Computed values

Within WC, a (110)-oriented slab of In2Ir (about 9 Å thick) (remark: doubtful) is found to have a D(E) averaged from about 0.2 eV below to about 0.2 eV above E_F of 0.468 states/eV per atom.
Zn2La4O in I4/mmm was studied in LDA, where its D(E) averaged from about 0.2 eV below to about 0.2 eV above E_F equals 0.513 states/eV per atom.
Within PBEsol, AgY4 (101) in I4/mmm (3.5 Å film) is found to have a D(E) averaged from about 0.2 eV below to about 0.2 eV above E_F of 2.252 states/eV per atom.
Sc4CP2 (010) in Pbam (5.2 Å film) was studied in LDA, where its D(E) averaged from about 0.2 eV below to about 0.2 eV above E_F equals 1.115 states/eV per atom.
An ultrathin sheet of ReWS4 in Pmmn (1 layer) was studied in r2SCAN, where its D(E) averaged from about 0.2 eV below to about 0.2 eV above E_F equals 0.491 states/eV per atom.
Within rev-vdW-DF2, SnCa2Ba (001) in Cmcm (4.5 Å film) is found to have a D(E) averaged from about 0.2 eV below to about 0.2 eV above E_F of 1.169 states/eV per atom.
Within r²SCAN+rVV10, the (100) surface of Mg4LaIr2 in P42/mnm (8.4 Å film) is found to have a D(E) averaged from about 0.2 eV below to about 0.2 eV above E_F of 0.359 states/eV per atom.
Within HSE12s, a (001)-oriented slab of Al2Ni2Co (about 7 Å thick (on the ordered crystal's own axes), with Ag for the outermost Ni) is found to have a D(E) averaged from about 0.2 eV below to about 0.2 eV above E_F of 0.265 states/eV per atom, a spin polarization near the Fermi level of -10.86 % and a maximum site-projected spin moment of 1.618 μ_B.
Within MS-B86bl, U3Si (101) in I4/mcm (4.8 Å film) is found to have a D(E) averaged from about 0.2 eV below to about 0.2 eV above E_F of 2.672 states/eV per atom.
A (001)-oriented slab of Ni2Co5 (about 11 Å thick ({210} on the underlying cubic axes)) was studied in PBEsol, where its D(E) averaged from about 0.2 eV below to about 0.2 eV above E_F equals 1.043 states/eV per atom, its spin polarization near the Fermi level equals -70.37 % and its maximum site-projected spin moment equals 1.989 μ_B.
SnAuMg2 (110) in P4/mmm (13.8 Å film) was studied in LDA, where its D(E) averaged from about 0.2 eV below to about 0.2 eV above E_F equals 0.351 states/eV per atom.
Within r²SCAN+SOC, TiZrAs (100) in I4/mmm (5.6 Å film) is found to have a D(E) averaged from about 0.2 eV below to about 0.2 eV above E_F of 1.323 states/eV per atom.
AlMnCrTi in F-43m was studied in PBEsol, where its D(E) averaged from about 0.2 eV below to about 0.2 eV above E_F equals 1.157 states/eV per atom, its Fermi-surface average of v_F equals 1.873 10⁵ m/s, its spin polarization near the Fermi level equals -44.96 %, its Voigt–Reuss–Hill shear modulus equals 83.59 GPa, its E_VRH equals 211.8 GPa and its elastic modulus C11 equals 236.7 GPa.
AlZn2Y2 (100) in P4/mbm (6.9 Å film) was studied in HSE12, where its D(E) averaged from about 0.2 eV below to about 0.2 eV above E_F equals 0.603 states/eV per atom.
Within PBEsol, an ultrathin sheet of CrTa2S6 in C2/m (1 layer) is found to have a D(E) averaged from about 0.2 eV below to about 0.2 eV above E_F of 0.283 states/eV per atom, a spin polarization near the Fermi level of -47.50 % and a maximum site-projected spin moment of 2.853 μ_B.
Mo2Ti2CN in Imm2 was studied in LDA, where its D(E) averaged from about 0.2 eV below to about 0.2 eV above E_F equals 0.815 states/eV per atom.
V2Ti2HfN5 (110) in I4/mmm (8.5 Å film) was studied in r²SCAN+SOC, where its D(E) averaged from about 0.2 eV below to about 0.2 eV above E_F equals 0.516 states/eV per atom.
The (010) surface of Mn2Fe2Co in Fmmm (3.9 Å film) was studied in WC, where its D(E) averaged from about 0.2 eV below to about 0.2 eV above E_F equals 1.101 states/eV per atom, its spin polarization near the Fermi level equals -20.34 % and its maximum site-projected spin moment equals 2.548 μ_B.
The (100) surface of Fe3Al2 in Fdd2 (4.3 Å film) was studied in HSE06 (remark: doubtful: the cell's symmetry or starting geometry may have kept it from a lower structure), where its D(E) averaged from about 0.2 eV below to about 0.2 eV above E_F equals 0.353 states/eV per atom, its spin polarization near the Fermi level equals -33.98 % and its maximum site-projected spin moment equals 3.044 μ_B.
Within GAM, RhCo4Pt3 in C2/m is found to have a D(E) averaged from about 0.2 eV below to about 0.2 eV above E_F of 0.938 states/eV per atom, a spin polarization near the Fermi level of -59.35 % and a maximum site-projected spin moment of 2.026 μ_B.
Within PBEsol, AlPd2LaMg in P4/nmm is found to have a D(E) averaged from about 0.2 eV below to about 0.2 eV above E_F of 0.623 states/eV per atom, a Voigt–Reuss–Hill shear modulus of 17.60 GPa, an E_VRH of 49.33 GPa, an elastic modulus C11 of 101.9 GPa, an elastic modulus C12 of 62.16 GPa and an elastic modulus C13 of 81.99 GPa.
BiU2N2 (101) in I4/mmm (11.0 Å film) was studied in r2SCAN, where its D(E) averaged from about 0.2 eV below to about 0.2 eV above E_F equals 0.519 states/eV per atom, its spin polarization near the Fermi level equals 76.76 % and its maximum site-projected spin moment equals 1.508 μ_B.
Within MS-B86bl, NbVRu2 in P4/mmm is found to have a D(E) averaged from about 0.2 eV below to about 0.2 eV above E_F of 0.825 states/eV per atom and a Fermi-surface average of v_F of 3.878 10⁵ m/s.
Within HSE06, VNb2HfC4 (100) in I4/mmm (4.4 Å film) is found to have a D(E) averaged from about 0.2 eV below to about 0.2 eV above E_F of 0.302 states/eV per atom.